{"formula": "L21 NbRu2Al", "case": "Mg substitutional on Nb (MgNb), sublattice concentration 1/8", "xc": "MS0", "density of states within about 0.4 eV of the Fermi level [states/eV per atom]": 0.412}
{"formula": "NiAg2Cu5", "sg": "Pmmm", "case": "Li substituting for Cu (next to 2 Ag and 10 Cu), 1 in 20", "xc": "PBEsol", "density of states within about 0.4 eV of the Fermi level [states/eV per atom]": 0.449}
{"formula": "Y3GeTe2", "sg": "Immm", "case": "neutral vacancy on the Y sublattice (VY) (site 2 of 2), supercell size: 30 atoms", "xc": "r2SCAN", "density of states within about 0.4 eV of the Fermi level [states/eV per atom]": 0.218}
{"formula": "MgV2O4", "sg": "P3m1", "case": "Mn substitutional on vanadium (Mn_V) (site 6 of 6), sublattice concentration 1/12", "xc": "MS0", "density of states within about 0.4 eV of the Fermi level [states/eV per atom]": 0.375, "spin polarisation near the Fermi level [%]": 99.98, "net spin moment of the cell [μB]": 26, "largest spin moment on one atom [μB]": 4.426}